Computed values

According to rVV10, Sn2HfTe6 in #12 has a mean distance from the Hf site to its 6 nearest neighbours of 2.926 Å. According to r2SCAN meta-GGA, MgLa2HfO6 in #12 has a mean distance from the Hf site to its 6 nearest neighbours of 2.072 Å. At the r²SCAN+rVV10 level, ordered HfSe1.75S0.25 in #8 shows a mean distance from the Hf site to its 6 nearest neighbours of 2.653 Å. At the r2SCAN meta-GGA level, SnHfSi2O7 in #5 shows a mean distance from the Hf site to its 6 nearest neighbours of 2.095 Å. According to rVV10, ordered Zr0.5Hf0.5SeTe in #10 has a mean distance from the Hf site to its 6 nearest neighbours of 2.845 Å. According to r²SCAN+rVV10, ZrHf2S2Se4 in #12 has a mean distance from the Hf site to its 6 nearest neighbours of 2.607 Å. According to r2SCAN meta-GGA, CsLiHfBr4Cl2 in #5 has a mean distance from the Hf site to its 6 nearest neighbours of 2.565 Å. At the r2SCAN meta-GGA level, Sr2HfSnO6 in #12 shows a mean distance from the Hf site to its 6 nearest neighbours of 2.071 Å. According to r2SCAN meta-GGA, ordered HfGe0.5Si0.5O4 in #12 has a mean distance from the Hf site to its 6 nearest neighbours of 2.062 Å. At the r²SCAN+D3(BJ) level, Hf2PtS4Se2 in C2/m shows a mean distance from the Hf site to its 6 nearest neighbours of 2.560 Å. According to r2SCAN meta-GGA, Mg2Hf2GeO8 in #5 has a mean distance from the Hf site to its 6 nearest neighbours of 2.085 Å.